First-principles data

Formula  Symmetry  Case  Functional  Remark  Result
gaseous HfCp(NMe2)  -  name: (cyclopentadienyl)(dimethylamido)hafnium  B2GP-PLYP-D3(BJ)//ωB97X-D3(BJ)  -  E(triplet) − E(singlet) 0.16 eV
gas-phase dissociative ionization e⁻ + TiCl2(OEt) → TiCl(OEt)⁺ + Cl + 2 e⁻  -  -  CCSD(T)//ωB97X-D3(BJ)  not checked against measurements  reaction threshold energy from thermochemistry at 0 K 11.91 eV
non-crystalline TiO2  -  one He atom, at the TS, bottleneck of one cell, ring = 4 Ti + 4 O, d(bottleneck center–nearest atom) = 1.87 Å in the unperturbed host, guest–host d_min = 2.00 Å for He···O  r²SCAN+rVV10  a learned potential made the glass  Bader atomic charge Q(He) -0.04 e; largest atomic displacement u_max (glass atoms only) 0.19 Å; glass-network distortion energy ΔE_dist 0.21 eV
clean Ru(0001)  -  reaction HfCp2Cl2 → Hf(C5H5)2Cl* + Cl* (HfCp2Cl2 = dichlorobis(cyclopentadienyl)hafnium) at a full inhibitor layer of aniline (bound by aniline → C6H6N* + ½ H2; 1.9 per nm²), less one molecule per cell,, at a gas pressure of 10 Pa, in a 1.57 nm² simulation cell  transition-state theory on optB88-vdW//r²SCAN+rVV10  not checked against measurements; an unconfirmed saddle; with estimated vibrations  log10 of the net rate per site in s⁻¹ at 150 °C, ignoring competing reactions 2.3; log10 of the net rate per site in s⁻¹ at 250 °C, ignoring competing reactions 0.8; log10 of the net rate per site in s⁻¹ at 350 °C, ignoring competing reactions -1.6
amorphous indium gallium zinc oxide with an atomic ratio of In:Ga:Zn = 2:1:1  -  O atom (bonded to 3 In and 1 Ga at 1.97 to 2.22 Å), quenched structure 6, no defects  LAK on r²SCAN geometries  such values missed their lab check; a learned potential made the glass  nuclear quadrupole coupling constant C_Q of ¹⁷O 3.34 MHz
gas-phase reaction CH3C(CH2)NCH2 → CH2CCH2 + CH2NH  -  -  PBE0-D3(BJ)  not checked against measurements  298 K enthalpy of reaction 156.1 kJ/mol; entropy of reaction at 298 K and 1 bar 154 J/(mol K)
an O vacancy near the interface of amorphous Al2O3 on amorphous InGa3Zn2O8  -  3.0 Å into the amorphous Al2O3 from interface 1, at a site bonded to 3 Al  r2SCAN meta-GGA  one site in one model; shallow levels aren't counted; a nearby site is lower; a lower state of another sort isn't counted; a lower structure may be missing  charge state stable throughout the band gap of amorphous InGa3Zn2O8 2 e
ZnTe  -  Cd at the Zn position (Cd_Zn), with 1 × 10²⁰ cm⁻³ of charge-neutral defects  r²SCAN + T-matrix and Boltzmann transport  this method missed its lab check; a lower structure may have been missed; this charge state may not be the stable one  mean phonon-defect scattering rate τ⁻¹ at a frequency of 0.5 THz 0.033 ns⁻¹; mean phonon-defect scattering rate τ⁻¹ at a frequency of 1 THz 2.7 ns⁻¹; mean phonon-defect scattering rate τ⁻¹ at a frequency of 1.5 THz 42 ns⁻¹; mean phonon-defect scattering rate τ⁻¹ at a frequency of 2 THz 18 ns⁻¹
the gas-phase dissociation MoCpMe → MoCp + CH3  -  -  CCSD(T)//ωB97X-D3(BJ)  not checked against measurements; some of this molecule's thresholds have a large triples correction  bond dissociation energy D_0 3.15 eV
α-Ga2O3  R-3c, no. 167  B at the Ga position (B_Ga), 1×10²⁰ cm⁻³ neutral defects, B displaced from the lattice site after relaxation  r²SCAN + T-matrix and Boltzmann transport  this method missed its lab check; the change in the bonds probably reaches beyond the atoms calculated  mean phonon-defect scattering rate τ⁻¹ at a frequency of 1.5 THz 2.5 ns⁻¹; mean phonon-defect scattering rate τ⁻¹ at a frequency of 2 THz 9.0 ns⁻¹; mean phonon-defect scattering rate τ⁻¹ at a frequency of 3 THz 92 ns⁻¹; mean phonon-defect scattering rate τ⁻¹ at a frequency of 4 THz 110 ns⁻¹; mean phonon-defect scattering rate τ⁻¹ at a frequency of 6 THz 120 ns⁻¹; mean phonon-defect scattering rate τ⁻¹ at a frequency of 8 THz 140 ns⁻¹
amorphous InGaO_x (In/Ga = 2/1)  -  O atom (neighbours Ga at 1.90 Å (which has 5 O), Ga at 1.91 Å (4 O), In at 2.25 Å (6 O), In at 2.43 Å (6 O); 3.97 Å from the defect) at an O vacancy (charge +2; the missing O was bonded to 1 In and 2 Ga; nearest metals Ga at 2.1 Å, In at 2.4 Å, Ga at 2.6 Å, In at 3.3 Å and In at 3.3 Å)  LAK ΔSCF on r²SCAN geometries  not checked against measurements; a learned potential made the glass; without the cell's charged background, about 0.2 eV higher per unit of positive charge  core-electron binding energy shift ΔCEBE of O 1s from the O mean in the defect-free film 0.52 eV
loss of one H atom from adsorbed CH3CH to the surface, forming CH3C* and H*, on Si-terminated TaSi2(10-12)  -  -  optB88-vdW//rev-vdW-DF2  not checked against measurements  reaction energy relative to isolated adsorbed species, without coadsorbate interactions -0.20 eV
zinc-blende AlAs  F-43m  Mg on Al's site, charge -1  r2SCAN meta-GGA  -  Mg displacement from the ideal lattice site 0.00 Å
ferroelectric orthorhombic HfO2  -  Cu at the Hf position (Cu_Hf)  r²SCAN with HSE06 band edges  a further charge may be stable; this method missed its lab check  lowest charge state that is stable -3 e
gaseous WCl5(NHMe)  -  name: pentachloro(methylamido)tungsten  ωB97M-V without VV10//ωB97X-D3(BJ)  not checked against measurements  mean static electronic polarizability ⟨α⟩ 22.4 Å^3
β-Si3N4  P6_3/m, no. 176  missing Si atom (v_Si), net magnetization 0 μB (q = -2), 1 μB (q = -3)  HISS  a lower electronic state was found; such values missed their lab check  vertical photoionisation energy for electron release from charge state -3 6.01 eV; Eem for hole capture at q = -3 (vertical, if radiative) 0.61 eV